Q: What does HISS give for an O vacancy with added F near the interface of amorphous Al2O3 on amorphous SiO2 (5.2 Å into the amorphous Al2O3 from interface 1) (remark: one site in one model; includes a wider rearrangement of the stack; not checked against measurements)?
A: The Eb(F) at constant q = +1 (vs. free F atom, Eb > 0 means bound) is 8.05 eV.

Q: What does HISS give for an O vacancy with added F near the interface of amorphous ZrO2 on amorphous Al2O3 (5.2 Å into the amorphous Al2O3 from interface 1) (remark: one site in one model; a nearby site is lower; a lower state of another sort isn't counted; a lower structure may be missing; not checked against measurements)?
A: The Eb(F) at constant q = +2 (vs. free F atom, Eb > 0 means bound) is 5.39 eV, the energy gain on capture of a free F atom (positive if bound), Fermi level at the a-ZrO2 valence band maximum is 6.69 eV and the detachment energy of fluorine as a free atom when the Fermi level lies at midgap of amorphous ZrO2 is 6.97 eV.

Task: estimate the HSE06+D3(BJ) result for a regular Sn-Al bond with added F near the interface of amorphous Al2O3 on SnO(001) (depth in SnO = 0.7 Å, relative to interface 1) (remark: one site in one model; the passivant doesn't stay bonded at the defect; not checked against measurements).
Answer: binding energy of F in the p-type limit (EF at the SnO VBM, free-atom reference, positive if bound) 4.22 eV, energy released on binding a free F atom with the Fermi level in the middle of the SnO band gap 4.34 eV and binding energy with respect to free atomic fluorine for a Fermi level at the SnO conduction-band edge (positive means favourable) 4.46 eV